nickel trialuminide (space group No. 47), under biaxial strain of -0.8% in the (001) plane by PBEsol -> D(E) averaged from about 0.2 eV below to about 0.2 eV above E<sub>F</sub> 0.375 states/eV per atom, average band velocity magnitude at E<sub>F</sub> 8.013 10⁵ m/s, E<sub>strained</sub> − E<sub>unstrained</sub> 0.902 meV atom⁻¹, mean in-plane stress (negative in compression) -1.176 GPa
CuSc<sub>4</sub>AlTe<sub>8</sub> (space group No. 111) by PBEsol -> formation energy -0.66 eV/atom
C<sub>9</sub>H<sub>4</sub>IN<sub>3</sub>S<sub>2</sub> (space group No. 14) by PBEsol0 -> calculated bandgap energy 3.01 eV
Hf<sub>4</sub>TiSSe<sub>9</sub> (space group No. 156) by r2SCAN+D3(BJ) (remark: doubtful: the gap is so narrow that the bands may be inverted) -> m<sub>e</sub>* 0.37 m₀
Mg<sub>3</sub>ZnTi<sub>2</sub>Si<sub>2</sub>O<sub>12</sub> (space group No. 1) by LAK (remark: doubtful) -> harmonic average of the effective mass of holes over crystal directions 4.382 m₀
Li<sub>3</sub>MgTl<sub>4</sub> (space group No. 115) by PBEsol -> D(E) averaged from about 0.2 eV below to about 0.2 eV above E<sub>F</sub> 0.439 states/eV per atom
NaScTe<sub>2</sub> (space group No. 166) by PET-OMat-S (machine-learned potential) (remark: without LO-TO splitting) -> ω<sub>max</sub>(Γ) 235 1/cm
CoRu<sub>2</sub>Ni<sub>2</sub> (space group No. 107) by PBEsol -> formation energy 0.15 eV/atom
V<sub>4</sub>WC<sub>4</sub>N (space group No. 166) by PBEsol+DMFT -> largest long-lived d-shell local moment in the paramagnetic state 0.223 Bohr magnetons, maximum short-time (τ = 0) d-shell moment 1.762 Bohr magnetons, mass enhancement m*/m 1.229
CaInSn (space group No. 194), 2 GPa by HSE06 -> calculated bandgap energy 0.00 eV
C<sub>4</sub>H<sub>5</sub>NO<sub>4</sub>Se (space group No. 2), +0.8% uniaxial deformation along [010] by r2SCAN+D3(BJ) (remark: doubtful: a label or description may not fit the structure that was computed) -> E<sub>strained</sub> − E<sub>unstrained</sub> 0.011 meV atom⁻¹, uniaxial stress (tension positive) 0.033 GPa
EuNi<sub>10</sub>Ga<sub>3</sub> (space group No. 42) by PBE+U -> net spin moment 0.45 μB per atom
H<sub>8</sub>NC<sub>3</sub>Cl (space group No. 14) by vdW-DF3-opt2 -> m<sub>e</sub>* 2.00 m₀
Na<sub>2</sub>SeS (space group No. 186), under biaxial strain of +0.8% in the (10-10) plane by r2SCAN -> volume 23.6 A^3/atom
LaZnAl<sub>2</sub>Sn (space group No. 107) by PET-OMAD-S (machine-learned potential) -> second-order elastic constant C<sub>11</sub> 82.64 GPa, second-order elastic constant C<sub>12</sub> 65.91 GPa, second-order elastic constant C<sub>13</sub> 47.01 GPa, second-order elastic constant C<sub>33</sub> 98.39 GPa, second-order elastic constant C<sub>44</sub> -34.00 GPa
C10H5F5Fe (space group P21/m) by r2SCAN-L -> calculated E<sub>g</sub>^dir 2.881 eV